First-principles data

CdAu5Li2 [I4/mmm] by r²SCAN -> states at Fermi level with spin-orbit coupling 0.29 per eV per atom
Sn7Cu4Ca3 [C2/m] by r²SCAN -> states at Fermi level with spin-orbit coupling 0.29 per eV per atom
CrW2 [Cmcm] by r²SCAN -> states at Fermi level with spin-orbit coupling 0.44 per eV per atom, cohesive energy with spin-orbit coupling 6.08 eV/atom
Pd6AuSb [P-6m2] by r²SCAN -> states at Fermi level with spin-orbit coupling 0.48 per eV per atom
Hf2MnPt9 [P4/mmm] by r²SCAN -> states at Fermi level with spin-orbit coupling 0.51 per eV per atom, cohesive energy with spin-orbit coupling 6.05 eV/atom
Pd6NiTa2 [Fmmm] by r²SCAN -> states at Fermi level with spin-orbit coupling 0.74 per eV per atom
Ni7ZnSb2 [I4/mmm] by r²SCAN -> states at Fermi level with spin-orbit coupling 0.71 per eV per atom
PtIrMo2 [Pmm2] by r²SCAN -> states at Fermi level with spin-orbit coupling 0.52 per eV per atom
YTe2 [Immm] by r²SCAN+rVV10 -> states at Fermi level with spin-orbit coupling 0.29 per eV per atom
OsZrSi [Pnma] by r²SCAN -> states at Fermi level with spin-orbit coupling 0.13 per eV per atom, cohesive energy with spin-orbit coupling 6.91 eV/atom
IrNdSi3 [I4mm] by r²SCAN -> states at Fermi level with spin-orbit coupling 0.27 per eV per atom
CrPt5Sb [P4/mmm] by r²SCAN -> states at Fermi level with spin-orbit coupling 0.74 per eV per atom
AlAu11La [C2/m] by r²SCAN -> states at Fermi level with spin-orbit coupling 0.29 per eV per atom
Ba2LaAg2TaO8 [P4/mmm] by r²SCAN -> states at Fermi level with spin-orbit coupling 0.11 per eV per atom
Mn8MoTa3 [P3m1] by r²SCAN -> states at Fermi level with spin-orbit coupling 0.65 per eV per atom
Ca2AgSn3 [Cm] by r²SCAN -> states at Fermi level with spin-orbit coupling 0.40 per eV per atom
Y3ThRu4 [R-3m] by r²SCAN -> states at Fermi level with spin-orbit coupling 0.49 per eV per atom
Ga4Au2Pd [C2/m] by r²SCAN -> states at Fermi level with spin-orbit coupling 0.26 per eV per atom
Au2Ca2Sr [P4/mbm] by r²SCAN -> states at Fermi level with spin-orbit coupling 0.81 per eV per atom
AlMgBa2Te5 [Cmc2_1] by r²SCAN+rVV10 -> states at Fermi level with spin-orbit coupling 0.44 per eV per atom
Bi2MnZr3Sc3 [P-62m] by r²SCAN -> states at Fermi level with spin-orbit coupling 0.95 per eV per atom
Ir2MgSi2 [P4/nmm] by r²SCAN -> states at Fermi level with spin-orbit coupling 0.25 per eV per atom, cohesive energy with spin-orbit coupling 5.46 eV/atom
AuCuPdSc [F-43m] by r²SCAN -> states at Fermi level with spin-orbit coupling 0.45 per eV per atom
IrRu2V [Imm2] by r²SCAN -> states at Fermi level with spin-orbit coupling 0.87 per eV per atom, cohesive energy with spin-orbit coupling 6.09 eV/atom
Hf2ScP2 [P4/mbm] by r²SCAN -> states at Fermi level with spin-orbit coupling 0.41 per eV per atom, cohesive energy with spin-orbit coupling 5.79 eV/atom
AlPd5Sb [P4/mmm] by r²SCAN -> states at Fermi level with spin-orbit coupling 0.26 per eV per atom
Zr2Hf3ScN6 [C2/m] by r²SCAN -> states at Fermi level with spin-orbit coupling 0.27 per eV per atom, cohesive energy with spin-orbit coupling 7.15 eV/atom
BiFeLa3 [R3m] by r²SCAN+rVV10 -> states at Fermi level with spin-orbit coupling 0.80 per eV per atom
Ir5Rh4V4 [I4/m] by r²SCAN -> states at Fermi level with spin-orbit coupling 0.85 per eV per atom, cohesive energy with spin-orbit coupling 5.95 eV/atom
Pt4Rh [I4/m] by r²SCAN -> states at Fermi level with spin-orbit coupling 1.23 per eV per atom, cohesive energy with spin-orbit coupling 5.19 eV/atom
PaHCl [R-3m] by r²SCAN+rVV10 -> states at Fermi level with spin-orbit coupling 0.72 per eV per atom
ZrPuK2S4 [P2/m] by r²SCAN -> states at Fermi level with spin-orbit coupling 0.41 per eV per atom